Calculated properties

crystal, system, theory, remark, stable charge state at the VBM of amorphous Hf₀.₅Zr₀.₅O₂ [e], stable charge q with the Fermi energy at the amorphous Hf₀.₅Zr₀.₅O₂ conduction-band edge [e]
hydrogen interstitial near the heterointerface of an amorphous Hf₀.₅Zr₀.₅O₂ film on amorphous SiO₂, "within amorphous Hf₀.₅Zr₀.₅O₂, 0.1 Å off interface 1, attached to 1 O in charge state q = +1, to 1 Hf in charge state q = -1", DFT-HSE06, one site in one model; shallow levels aren't counted; includes a wider rearrangement of the stack; its depth differs with its charge, 1, -1